DFT results

HSE06 hybrid DFT gives WMoGe4 (space group C2/m) a formation energy from the elements of -0.06 eV atom⁻¹. HSE06 hybrid DFT gives Ti2HfC3 (space group Immm) a formation energy from the elements of -0.98 eV atom⁻¹.